Simulation summary

| crystal | symmetry | case | method | Curie-Weiss temperature by the fit to orders [K] | measured |
|---|---|---|---|---|---|
| tetragonal cupric chromite | I4$_{1}$/amd | transition: Curie | r2SCAN+U fit to orders | -353 | CuCr2O4 (spinel): Curie-Weiss temperature -600 K |